At the r2SCAN meta-GGA level, a neutral copper-on-silicon antisite defect (Cu<sub>Si</sub>) (site 1 of 2) in GaCuSi<sub>2</sub>O<sub>6</sub> (space group #146) (relative to the pure elements, supercell of 40 atoms) shows a formation enthalpy of 4.27 eV.
According to PET-MAD-S 1.6 (machine-learned potential), a neutral titanium vacancy (V<sub>Ti</sub>) in AlPt<sub>2</sub>Ti (space group #123) (-1% biaxial (001) strain, 48-atom supercell, elemental reference states) has a formation enthalpy of 1.99 eV.
At the r2SCAN meta-GGA level, a neutral zinc vacancy (V<sub>Zn</sub>) (site 7 of 8) in ordered ZnS<sub>0.375</sub>Te<sub>0.625</sub> (space group #6) (relative to the pure elements, supercell of 32 atoms) shows a formation enthalpy of 2.54 eV.
According to optB86b-vdW, a neutral gold vacancy (V<sub>Au</sub>) in AuLi<sub>7</sub>N<sub>2</sub> (space group #65) (relative to the pure elements, supercell of 40 atoms) (remark: doubtful: it includes the strain energy of another functional's geometry) has a formation enthalpy of 0.97 eV.